Cu2LaNi3 in P6/mmm / DFT (LDA) / formation energy per atom -0.21 eV per atom; vs experiment: formation enthalpy -128.3 kJ/mol (298 K)
AlV2 in I4/mmm / DFT (r2SCAN) / mean density of states in a window of roughly ±0.2 eV centred on EF 0.824 states/eV per atom / mean magnitude of the group velocity on the Fermi surface 2.993 10⁵ m/s / Drude plasma energy ħω_p averaged over directions 4.134 eV / free-carrier plasma energy in the ab plane 4.828 eV / unscreened plasma frequency along c 2.159 eV / direction-averaged ρλ 10.61 10⁻¹⁶ Ω m²
Ni3In2Se2 in R-3m, at 8 GPa / SevenNet-0 (machine-learned potential) / volume 16.0 Å3/atom
IrNaO6Rb2 in Fm-3m / mBJ / computed minimum direct energy gap 0.996 eV
C6NbTa5 in P-3m1 / r²SCAN-L / mean density of states in a window of roughly ±0.4 eV centred on EF 0.329 states/eV per atom
Ge3Si6C in R3m / DFT-PBEsol / computed band gap 0.00 eV
O5Ta2 in Pbam / r²SCAN0 / computed band gap 5.55 eV; vs experiment: O5Ta2 (phase not stated): band gap 4.0 eV (approximate)
N3SrTi2 in Immm / hybrid DFT (HSE06) / θD from the mean sound velocity 668.8 K
BaLa2Ru in R3m / DFT-PBEsol (remark: without LO-TO splitting) / highest phonon wavenumber at q = 0 (without LO–TO splitting) 135 1/cm
HfZr3Cu2 in P4mm / DFT (r2SCAN) / formation energy per atom -0.14 eV per atom
InIr2Zr in I4/mmm / DFT-PBEsol / volume 16.8 Å3/atom
MoN4NbZr2 in Pmm2 / hybrid DFT (HSE06) / computed band gap 0.00 eV
BaCa2Cs2Se4 in C2/m / DFT-PBEsol / volume 37.7 Å3/atom
BaLi2Mg2Si2 in R-3m / DFT-PBEsol (remark: doubtful) / phonon-induced electrical resistivity parallel to the basal plane at 300 K 68.24 μΩ cm / ρc (phonon-limited, 300 K) 73.39 μΩ cm / electron-phonon coupling constant λ 0.147 / mean free path of electrons at 300 K 12.29 nm
CdH6Pt in R-3 / WC / formation energy per atom -0.02 eV per atom
K2Pd3Se4 in Fmmm / DFT-PBEsol (remark: doubtful) / mean high-frequency relative permittivity 8.669 / orientationally averaged refractive index in the long-wavelength limit 2.944